F-43m ZnS(110) on top of F-43m BAs(110) / r2SCAN+rVV10 with HSE06 band edges / valence offset (film less substrate) -1.63 eV / conduction offset (film less substrate) 0.0161 eV
C2/m HgCdO2(010) on top of P4_2/mnm TiO2(110), fit 2 / r2SCAN+rVV10 with HSE06 band edges / valence offset (film less substrate) 0.451 eV / conduction offset (film less substrate) -1.07 eV